Calculated properties

At the transition-state theory on rev-vdW-DF2//r²SCAN+rVV10 level, the reaction Hf(NMe2)4 → C8H23HfN4* + H* (by C-H scission; Hf(NMe2)4 = tetrakis(dimethylamido)hafnium) at a full inhibitor layer of 1,3-diisopropylimidazol-2-ylidene (bound by IiPr → C9H15N2* + ½ H2; 1.3 per nm²) on clean tungsten (110) surface (cell footprint 1.48 nm², gas pressure set to 10 Pa) (remark: not checked against measurements; assumes that the H is carried off; with estimated vibrations) shows a common logarithm of the net per-site reaction rate in s⁻¹ at 150 °C, competition from other reactions ignored of -2.3, a common logarithm of the net per-site reaction rate in s⁻¹ at 250 °C, competition from other reactions ignored of -3.2 and a common logarithm of the net per-site reaction rate in s⁻¹ at 350 °C, competition from other reactions ignored of -3.7.

At the transition-state theory on rev-vdW-DF2//r²SCAN+rVV10 level, the reaction [C2H3O2]* + MoOF4 → F* + [C2H3O2]MoOF3 at a full inhibitor layer of acetic acid (bound by AcOH + OH* → C2H3O2* + H2O; 3.4 per nm²), less one molecule per cell, on amorphous SiO2 surface bearing 4.1 OH groups per nm² (cell footprint 1.45 nm², gas pressure set to 10 Pa) (remark: not checked against measurements; from a constrained structure, not a true saddle; one patch of a glass that a learned potential made; the slab has a lower form; with estimated vibrations) shows a common logarithm of the net per-site reaction rate in s⁻¹ at 250 °C, competition from other reactions ignored of 1.1, a common logarithm of the net per-site reaction rate in s⁻¹ at 400 °C, competition from other reactions ignored of 0.7 and a common logarithm of the net per-site reaction rate in s⁻¹ at 550 °C, competition from other reactions ignored of 0.4.

At the transition-state theory on optB88-vdW//r²SCAN+rVV10 level, the reaction [C4H9S]* + MoCl5 → Cl* + [C4H9S]MoCl4 at a full inhibitor layer of butanethiol (bound by BuSH + OH* → C4H9S* + H2O; 3.3 per nm²) on amorphous HfO2 surface bearing 6.7 OH groups per nm² (cell footprint 1.19 nm², gas pressure set to 10 Pa) (remark: not checked against measurements; an unconfirmed saddle; in the adsorbed product the ligand only bridges to the surface; one patch of a glass that a learned potential made; the separated products may be too high; with estimated vibrations) shows a common logarithm of the net per-site reaction rate in s⁻¹ at 250 °C, competition from other reactions ignored of 4.1, a common logarithm of the net per-site reaction rate in s⁻¹ at 400 °C, competition from other reactions ignored of 4.1 and a common logarithm of the net per-site reaction rate in s⁻¹ at 550 °C, competition from other reactions ignored of 4.0.

According to transition-state theory on r²SCAN+rVV10, the reaction Hf(NMe2)4 → C8H23HfN4* + H* (by C-H scission; Hf(NMe2)4 = tetrakis(dimethylamido)hafnium) at a full inhibitor layer of aniline (bound by aniline → C6H6N* + ½ H2; 1.9 per nm²), less one molecule per cell, on clean ruthenium (0001) surface (cell footprint 1.57 nm², gas pressure set to 10 Pa) (remark: not checked against measurements; with estimated vibrations) has a common logarithm of the net per-site reaction rate in s⁻¹ at 150 °C, competition from other reactions ignored of 4.1, a common logarithm of the net per-site reaction rate in s⁻¹ at 250 °C, competition from other reactions ignored of 4.1 and a common logarithm of the net per-site reaction rate in s⁻¹ at 350 °C, competition from other reactions ignored of 4.0.

At the transition-state theory on HSE06-D3(BJ)//r²SCAN+rVV10 level, the reaction N-H* + Ru(PhEt)(Et-chd) → N-Ru(Et-chd)(PhEt·H)* (Ru(PhEt)(Et-chd) = (1-ethyl-1,4-cyclohexadiene)(ethylbenzene)ruthenium) at a full inhibitor layer of acetic acid (bound by AcOH + NH2* → C2H3O2* + NH3; 4.3 per nm²) on amorphous Si3N4 with 4.3 NH2 and 4.3 NH per nm² (1.16 nm² cell, gas at 10 Pa) (remark: not checked against measurements; crowded by its periodic images; its edge-sharing tetrahedra may be unusually reactive; one patch of a glass that a learned potential made; the product can fall back, so it assumes a further step that takes 1 s; the slab has a lower form; with estimated vibrations) shows a common logarithm of the net per-site reaction rate in s⁻¹ at 150 °C, competition from other reactions ignored of -41.2, a common logarithm of the net per-site reaction rate in s⁻¹ at 250 °C, competition from other reactions ignored of -36.3 and a common logarithm of the net per-site reaction rate in s⁻¹ at 350 °C, competition from other reactions ignored of -33.0.

According to transition-state theory on optB88-vdW//r²SCAN+rVV10, the reaction O-H* + InMe3 → O-InMe2* + CH4 (InMe3 = trimethylindium) on amorphous Al2O3 surface bearing 7.2 OH groups per nm² (cell footprint 1.11 nm², gas pressure set to 10 Pa) (remark: r2SCAN+rVV10 missed its lab check on sticking probabilities; includes a surface proton's move; one patch of a glass that a learned potential made; the slab has a lower form; with estimated vibrations) has a common logarithm of the net per-site reaction rate in s⁻¹ at 150 °C, competition from other reactions ignored of 4.3, a common logarithm of the net per-site reaction rate in s⁻¹ at 250 °C, competition from other reactions ignored of 4.3, a common logarithm of the net per-site reaction rate in s⁻¹ at 350 °C, competition from other reactions ignored of 4.2 and a common logarithm of the net per-site reaction rate in s⁻¹ at 450 °C, competition from other reactions ignored of 4.2.